Q: What does HSE06 give for the (001) surface of CdAs2 (P41212) (15.5 Å film)?
A: The γ_surf is 0.31 J m-2.

Task: estimate the PBEsol result for a (100)-oriented surface of CaAu4Cd2 (I4/mmm) (3.5 Å thick layer).
Answer: γ_surf 1.16 J m-2

Q: What does PBEsol+D3(BJ) give for a (100)-oriented surface of CaO3 (Aea2) (11.3 Å thick layer) (remark: doubtful: it includes the strain energy of another functional's geometry)?
A: The γ_surf is 0.78 J m-2.

Task: estimate the r2SCAN result for a (100)-oriented surface of Mg2HgZnSe4 (I-42m) (5.9 Å thick layer) (remark: doubtful: it includes the strain energy of another functional's geometry).
Answer: γ_surf 0.93 J m-2

Q: What does TPSS give for a (100)-oriented surface of MgCd2SSe2 (Immm) (7.8 Å thick layer) (remark: doubtful: it includes the strain energy of another functional's geometry)?
A: The γ_surf is 0.55 J m-2.

Task: estimate the r2SCAN result for a (11-20)-oriented surface of CaZrNi2Sb2 (R3m) (4.3 Å thick layer).
Answer: γ_surf 1.23 J m-2

Q: What does r2SCAN give for a (11-20)-oriented surface of hexagonal CsVCl3 (10.8 Å thick layer) (remark: not the ground state)?
A: The γ_surf is 0.20 J m-2.

Q: What does HSE06 give for the (110) surface of Al2GeS (I-42d) (3.9 Å film) (remark: doubtful: it includes the strain energy of another functional's geometry)?
A: The γ_surf is 0.54 J m-2.

Task: estimate the MACE-MPA-0 (machine-learned potential) result for the (0001) surface of CoNi2Al4 (R-3m) (19.4 Å film).
Answer: γ_surf 1.59 J m-2

Task: estimate the LDA result for a (010)-oriented surface of C54 TiGe2 (Fddd) (10.7 Å thick layer).
Answer: γ_surf 1.67 J m-2

Task: estimate the PET-MAD-S 1.6+D3(BJ) (machine-learned potential) result for a (111)-oriented surface of vacancy-ordered double perovskite Cs2SnBr6 (Fm-3m) (18.7 Å thick layer).
Answer: γ_surf 0.16 J m-2

Q: What does r2SCAN give for a (11-20)-oriented surface of VCo2Si3 (R3m) (3.7 Å thick layer)?
A: The γ_surf is 2.23 J m-2.

Q: What does PET-OMAD-S (machine-learned potential) give for a (110)-oriented surface of Mg5Rh4Pd (P4/mmm) (4.4 Å thick layer)?
A: The γ_surf is 1.49 J m-2.

Task: estimate the PET-OMAD-S (machine-learned potential) result for the (010) surface of Al2B2N3As (Cm) (4.0 Å film) (remark: doubtful: a label or description may not fit the structure that was computed).
Answer: γ_surf 1.06 J m-2

Q: What does HSE06 give for a (11-20)-oriented surface of SrNiGe2 (R-3m) (8.0 Å thick layer) (remark: doubtful: it includes the strain energy of another functional's geometry)?
A: The γ_surf is 0.88 J m-2.

Q: What does r2SCAN give for a (010)-oriented surface of ordered K0.6Na0.4I (Immm) (10.3 Å thick layer)?
A: The γ_surf is 0.10 J m-2.

Q: What does vdW-DF3-opt1 give for a (010)-oriented surface of Sc2CuGe2 (C2/m) (6.0 Å thick layer) (remark: doubtful: it includes the strain energy of another functional's geometry)?
A: The γ_surf is 1.76 J m-2.

Q: What does r2SCAN give for a (010)-oriented surface of β-NaGaO2 (3.6 Å thick layer)?
A: The γ_surf is 1.22 J m-2.

Q: What does SevenNet-l3i5 (machine-learned potential) give for a (001)-oriented surface of Ba2InO4 (I4/mmm) (13.1 Å thick layer)?
A: The γ_surf is 0.38 J m-2.

Task: estimate the r2SCAN+SOC result for a (101)-oriented surface of Ti5WRu4 (P4/mmm) (9.0 Å thick layer) (remark: doubtful: it includes the strain energy of another functional's geometry).
Answer: γ_surf 3.05 J m-2

Q: What does r2SCAN give for a (001)-oriented surface of CsTeSe3 (P21/c) (13.1 Å thick layer)?
A: The γ_surf is 0.17 J m-2.

Q: What does PBEsol give for a (100)-oriented surface of LaIr2GeSi (I4mm) (12.4 Å thick layer)?
A: The γ_surf is 1.78 J m-2.

Task: estimate the vdW-DF2 result for a (100)-oriented surface of In2GaAs2Sb (I-4m2) (10.7 Å thick layer) (remark: doubtful: it includes the strain energy of another functional's geometry).
Answer: γ_surf 0.40 J m-2

Q: What does PBEsol give for a (11-20)-oriented surface of Ta2RuNiSi2 (R3m) (10.2 Å thick layer)?
A: The γ_surf is 2.63 J m-2.